{"formula": "Br6Ca2Pb (10-10) surface", "sg": "No. 162", "case": "t_film = 18.9 Å", "xc": "DFT-PBEsol", "surface energy per unit area [J m⁻²]": 0.33}
{"formula": "CrFrSe2", "case": "thin (11-20)-oriented layer, ca. 8 Å thick, in the ordered crystal's own setting, outermost Fr sites occupied by Na", "xc": "DFT-PBEsol", "valence band maximum below the vacuum level [eV]": 3.89}
{"formula": "Ag2GeIn2Se6", "sg": "No. 9", "case": "point defect Bi_Ge, substituted fraction x = 1/4", "xc": "DFT-PBEsol", "substitution energy [eV]": 1.53}
{"formula": "RbSbO2", "sg": "C2/c", "case": "(001) surface, 7.0 Å film", "xc": "BEEF-vdW", "valence band maximum below the vacuum level [eV]": 4.56}